Calculated properties

HSE06, on the structure from r2SCAN, of the electrons alone, at long wavelengths gives orthorhombic CrNdO$_{3}$ [Pnma, No. 62] a birefringence of 0.025 and a refractive index of 2.190. r2SCAN, of the electrons alone, at long wavelengths gives tetragonal GeO$_{8}$Zr$_{3}$ [I$\bar{4}$2m, No. 121] a birefringence of 0.086 and a refractive index of 2.187.